Crystal	Space group	Theory	Remark	Mixing energy relative to Ga₃AsP₂ and In₃AsP₂ in the Cmc21 structure [meV per atom]
InGa₅As₂P₄	#1	r2SCAN	doubtful: it includes the strain energy of another functional's geometry	7.844
In2GaAsP2	Cc	r2SCAN	doubtful: it includes the strain energy of another functional's geometry	6.355